Si at a Ni site of the metastable coincidence interface joining the (110) face of NiAl to the N-terminated (0001̄) face of wurtzite AlN, substitution at the most compressed Ni site, coverage one solute per 0.93 nm², 8 and 11 surface cells matched, relative rotation 12.4°, AlN strained 3.7% and -2.7% by r2SCAN (remark: not checked against measurements; an idealized interface, with no sites tried inside the AlN; the clean interface may be only metastable) → E_seg relative to a substitutional site in bulk NiAl (negative if bound) -0.70 eV